Simulation summary

bare cobalt(0001), MoCl5 adsorbed on a full inhibitor layer of butylphosphonic acid (bound by BuPO3H2 → PC4H10O3* + ½ H2; 5.4 per nm²), surface cell area 1.47 nm², p = 10 Pa / transition-state theory on optB88-vdW//r2SCAN+rVV10 (remark: not checked against measurements; the adsorbed precursor is ionized, so this holds only at about one per cell; with estimated vibrations) / log₁₀ of the equilibrium fractional surface coverage of the undissociated molecule at 400 °C, reactions excluded -6.3
4H-SiC(0001) with each outermost Si atom capped by a single OH, reaction O-H* + HfCp(NMe2)3 → O-Hf(C5H5)(NMe2)2* + HNMe2 (HfCp(NMe2)3 = (cyclopentadienyl)tris(dimethylamido)hafnium), supercell area of 0.98 nm² / ωB97M-V//r2SCAN+rVV10 (remark: r2SCAN+rVV10 missed its lab check on barriers; a higher saddle may lie on the way; on the hexagonally stacked one of this polytype's two terraces) / activation barrier relative to the adsorbed state 0.29 eV / transition-state energy relative to the separated reactants -0.60 eV
clean C54-TiSi<sub>2</sub>(001) surface, tricarbonyl(trimethylenemethane)ruthenium adsorbed on a full inhibitor layer of bis(dimethylamino)dimethylsilane (bound by SiMe2(NMe2)2 → SiC4H12N* + C2H6N*; 1.3 per nm²), supercell area of 1.57 nm² / rev-vdW-DF2//r2SCAN+rVV10 (remark: not checked against measurements; includes a rearrangement of the surface; the adsorbed molecule has taken so much charge that it has all but reacted; the slab has a lower form) / ΔE<sub>ads</sub> for the molecularly adsorbed state (negative = stable) -1.40 eV
Si(100) (2×1) reconstructed surface with every dimer atom capped by one Cl, reaction Mo(PhEt)2 → Mo(PhEt)* + PhEt (Mo(PhEt)2 = bis(ethylbenzene)molybdenum), supercell area of 1.18 nm² / rev-vdW-DF2//r2SCAN+rVV10 (remark: not checked against measurements; a structure isn't fully relaxed) / overall energy change of reaction from isolated reactants to isolated products 1.21 eV
amorphous HfO2 with 6.7 OH per nm², methoxo(methyl)bis(methylcyclopentadienyl)hafnium adsorbed on a full inhibitor layer of ethanol (bound by EtOH + OH* → C2H5O* + H2O; 5.9 per nm²), less one molecule per cell,, 1.19 nm² cell, gas at 10 Pa / transition-state theory on r2SCAN+rVV10 (remark: not checked against measurements; one patch of a glass that a learned potential made; with estimated vibrations) / log₁₀ of the equilibrium fractional surface coverage of the undissociated molecule at 250 °C, reactions excluded -6.6
clean (100) surface of TiN, reaction Ru(tmm)(CO)3 → Ru(tmm)(CO)2* + CO* (Ru(tmm)(CO)3 = tricarbonyl(trimethylenemethane)ruthenium) at a full inhibitor layer of p-toluidine (bound by toluidine → C7H8N* + ½ H2; 5.6 per nm²), less one molecule per cell,, surface cell area 1.78 nm², p = 10 Pa / transition-state theory on optB88-vdW//r2SCAN+rVV10 (remark: not checked against measurements; from a constrained structure, not a true saddle; its electronic state is in doubt; with estimated vibrations) / Arrhenius activation energy of the surface reaction starting from the adsorbed state at 250 °C 4.94 eV / log10[k(250 °C)/s⁻¹] for the adsorbed precursor state reacting -36.3
bare Cu(111) versus amorphous HfO2 with 6.7 OH per nm², initial uptake of dicarbonyl(cyclopentadienyl)cobalt with no inhibitor, precursor at 10 Pa / transition-state theory on r2SCAN+rVV10 (no better than guessing on published processes) (remark: this method missed its lab check on sticking probabilities; first steps on ideal surfaces, not a film's selectivity; one patch of a glass that a learned potential made; this approach missed its lab check on selectivity; uptake on Cu(111) may be too high; uptake on HfO2 is rough) / log10(R_Cu(111)/R_HfO<sub>2</sub>) for uptake at 150 °C 12.3
a-Al<sub>2</sub>O<sub>3</sub> slab with 7.2 surface OH per nm², reaction O-H* + MoCl5 → O-MoCl4* + HCl at a full inhibitor layer of trimethoxy(phenyl)silane (bound by SiPh(OMe)3 + H* → SiC8H11O2* + CH4O; 1.8 per nm²), less one molecule per cell,, surface cell area 1.11 nm², p = 10 Pa / transition-state theory on HSE06-D3(BJ)//r2SCAN+rVV10 (remark: not checked against measurements; one patch of a glass that a learned potential made; the slab has a lower form; with estimated vibrations) / log10 of the net rate per site in s⁻¹ at 250 °C, for this reaction in the absence of competing ones 4.1 / log10 of the net rate per site in s⁻¹ at 400 °C, for this reaction in the absence of competing ones 4.1 / log10 of the net rate per site in s⁻¹ at 550 °C, for this reaction in the absence of competing ones 4.0